At the PET-OMat-S (machine-learned potential) level, the (100) surface of NiSi [Pmmn] (5.9 Å film) shows a surface formation energy of 1.62 J m-2. According to DFT-PBEsol, the (010) face of AuCuSn<sub>8</sub> [No. 21] (film thickness 5.8 Å) has a surface formation energy of 0.40 J m-2. At the RPBE level, the (10-10) face of AuZn [No. 194] (film thickness 13.6 Å) (remark: doubtful: it includes the strain energy of another functional's geometry) shows a surface formation energy of 0.50 J m-2. According to PET-MAD-S 1.6 (machine-learned potential), the (010) surface of Cu2Al3 [C2/m] (13.1 Å film) has a surface formation energy of 1.29 J m-2.